Simulation summary

| Crystal | Symmetry | System | Method | Result |
|---|---|---|---|---|
| Sc2Si3Ge | R-3m | - | DFT (LDA) | DOS near E_F (about ±0.2 eV) 0.800 states/eV per atom |
| NbIrP | P-62m | on the lattice of ZrIrP | DFT (r2SCAN) | DOS near E_F (about ±0.2 eV) 0.611 states/eV per atom |
| SrPbFeBiO6 | F-43m | on the lattice of SrPbFeNbO6 | vdW-DF | DOS near E_F (about ±0.2 eV) 0.185 states/eV per atom; spin polarization near E_F 2.69 %; maximum atom-resolved spin moment 3.548 μB |
| tetragonal TaW2Mo5 | I4/mmm | - | LAK | DOS near E_F (about ±0.2 eV) 0.428 states/eV per atom |
| rhombohedral BaCuZnAl | R3m | - | DFT (r2SCAN) | DOS near E_F (about ±0.2 eV) 0.539 states/eV per atom; Fermi velocity averaged over the Fermi surface 4.742 10⁵ m/s |
| tetragonal Sc2FeCuCo4C2 | I4/mmm | at 2 GPa | DFT (PBEsol) | DOS near E_F (about ±0.2 eV) 0.589 states/eV per atom |
| orthorhombic Pt5GeSi3 | Amm2 | - | DFT (LDA) | DOS near E_F (about ±0.2 eV) 0.353 states/eV per atom |
| ZrTe | P-6m2 | -1.5% uniaxial strain along [11-20] | DFT (PBEsol) | DOS near E_F (about ±0.2 eV) 0.134 states/eV per atom; strain energy 1.669 meV/atom; uniaxial tensile stress (negative in compression) -1.629 GPa |
| rhombohedral Sc2Co3Ga | R-3m | at 10 GPa | r2SCAN+SOC | DOS near E_F (about ±0.2 eV) 1.050 states/eV per atom |
| cubic Pd7Co | Fm-3m | - | r2SCAN+rVV10 | DOS near E_F (about ±0.2 eV) 0.929 states/eV per atom; spin polarization near E_F -59.24 %; maximum atom-resolved spin moment 2.385 μB |
| tetragonal LuRuIrGa2 | I-4m2 | at the lattice parameters of LaRuIrGa2 | DFT (PBEsol) | DOS near E_F (about ±0.2 eV) 0.383 states/eV per atom; orientationally averaged unscreened plasma frequency 2.170 eV; in-plane Drude plasma frequency 2.409 eV; c-axis unscreened plasma energy 1.587 eV; orientation-averaged ρλ product 42.38 10⁻¹⁶ Ω m²; in-plane ρ_0 × λ (⊥ c) 34.19 10⁻¹⁶ Ω m² |
| trigonal NiCuSb2 | P-3m1 | -2% biaxial strain parallel to (11-20) | TPSS | DOS near E_F (about ±0.2 eV) 0.371 states/eV per atom; Fermi velocity averaged over the Fermi surface 7.478 10⁵ m/s |
| orthorhombic Hf2NbTiN4 | Pmm2 | - | hybrid DFT (HSE06) | DOS near E_F (about ±0.2 eV) 0.318 states/eV per atom |
| cubic MgTiPdIn | F-43m | at the lattice parameters of MgScPdIn | OFR2 | DOS near E_F (about ±0.2 eV) 0.564 states/eV per atom; Fermi velocity averaged over the Fermi surface 3.729 10⁵ m/s |
| epsilon-Ti2N | - | - | r2SCAN-L | DOS near E_F (about ±0.2 eV) 0.489 states/eV per atom |
| tetragonal Cu4BP | P4/mmm | at the lattice parameters of Ni4BP | DFT (LDA) | DOS near E_F (about ±0.2 eV) 0.362 states/eV per atom |
| orthorhombic WAlO4 | Cmmm | -3% axial strain in the [001] direction | rMS-RPBEl | DOS near E_F (about ±0.2 eV) 0.194 states/eV per atom; strain energy 11.83 meV/atom; uniaxial tensile stress (negative in compression) -12.53 GPa |
| tetragonal ZrAl | P4/mmm | - | DFT (LDA) | DOS near E_F (about ±0.2 eV) 0.741 states/eV per atom; Fermi velocity averaged over the Fermi surface 4.983 10⁵ m/s |
| tetragonal TaAg2Cu3 | P4mm | at 16 GPa | hybrid DFT (HSE06) | DOS near E_F (about ±0.2 eV) 0.415 states/eV per atom |
| tetragonal VCuAl2 | P4/mmm | at the lattice parameters of VPtAl2 | SCAN | DOS near E_F (about ±0.2 eV) 0.389 states/eV per atom; Fermi velocity averaged over the Fermi surface 3.979 10⁵ m/s |
| GeIn2S2Te2 | R3m | on the lattice of SnIn2S2Te2 | vdW-DF3-opt2 | DOS near E_F (about ±0.2 eV) 0.277 states/eV per atom |
| tetragonal ZrIr2In | I4/mmm | - | DFT (PBEsol) | DOS near E_F (about ±0.2 eV) 0.257 states/eV per atom; Fermi velocity averaged over the Fermi surface 8.065 10⁵ m/s; G_Hill 95.04 GPa; VRH Young's modulus 248.6 GPa; elastic stiffness coefficient c11 298.5 GPa; elastic stiffness coefficient c12 160.4 GPa |
| AuPd2 | Immm | on the lattice of AuAg2 | DFT (LDA) | DOS near E_F (about ±0.2 eV) 1.601 states/eV per atom; Fermi velocity averaged over the Fermi surface 2.537 10⁵ m/s |
| Ta2CoIr3 | R-3m | - | PBEsol+SOC | DOS near E_F (about ±0.2 eV) 1.162 states/eV per atom |